DFT results

| Formula | Space group | System | Method | Remark | Result |
|---|---|---|---|---|---|
| Al2Ni | Cmmm, no. 65 | - | r²SCAN | - | mean atomic volume 13.0 Å^3/atom |
| Sn16Sr5Ba3 | Pm, no. 6 | - | HSE06 | doubtful: so small a gap may close between the k-points | computed E_gap 0.09 eV |
| Zn5CdS4Se2 | P3m1, no. 156 | shear strain of +4.5% between the [0001] and [11-20] directions | DD-PBE0 | - | computed direct gap Eg,dir 2.609 eV |
| MoW3S4O4 | Pm, no. 6 | -2% [100] uniaxial strain | BEEF-vdW | - | energy difference ΔE with respect to the unstrained lattice 5.841 meV/atom; stress along the uniaxial loading direction (positive for tension) -5.791 GPa |
| CrSbF6 | R-3, no. 148 | - | r2SCAN+rVV10 | - | directional harmonic mean hole mass ⟨1/mh*⟩⁻¹ 3.056 m0; highest spin magnetic moment among all atomic sites 2.551 Bohr magnetons |
| Sn2AuPd | P-3m1, no. 164 | - | MACE-MPA-0 (machine-learned potential) | - | heat of formation -0.36 eV/atom |
| Au4Hf | I4/m, no. 87 | uniaxial ε_[001] = +1%, ε⊥ = 0 | PET-OMat-S (machine-learned potential) | - | lowest zone-centre optic mode frequency (negative when imaginary) 66.00 cm^-1 |
| ScGeTe3 | P-31m, no. 162 | - | rVV10 | - | mean atomic volume 31.8 Å^3/atom |